DFT results

r2SCAN predicts that a freestanding 1.02-nm-thick (100)-oriented thin film of cubic Al3Sc (scandium trialuminide) [Pm-3m] (5 atomic planes, Al termination on each side, ordered H adsorption on the top surface at 6 atoms nm⁻²) has a perpendicular offset Δz of H above the highest-lying atom of the film of 1.11 angstrom and a shortest H–Al adsorbate–substrate distance of 1.80 angstrom.

r2SCAN gives a freestanding 0.75-nm-thick (110)-oriented thin film of cubic CoSi2 (cobalt disilicide) [Fm-3m] (4-atomic-layer slab, ordered H adsorption on the top side at a coverage of 5 × 10¹⁴ atoms/cm²) a perpendicular offset Δz of H above the highest-lying atom of the film of 0.92 angstrom, a shortest H–Co adsorbate–substrate distance of 1.62 angstrom and a shortest H–Si adsorbate–substrate distance of 1.67 angstrom.